Computed values

formula	symmetry	system	method	result
Zr2PtSi2	P4/mbm	(100) surface, 6.3 Å film	DFT (PBEsol)	ionization potential (IP) 3.84 eV
Ge1 Mn3 Si1	R-3m, no. 166	-	PBEsol+DMFT	largest long-lived d-shell local moment in the paramagnetic state 1.994 μB; highest instantaneous on-site magnetic moment of the d electrons 2.681 μB